First-principles data

When the (100) face of AgS₂Y (No. 5) (16.6 Å thin film) is calculated with DFT (r2SCAN), the E_vac − E_CBM is 4.37 eV.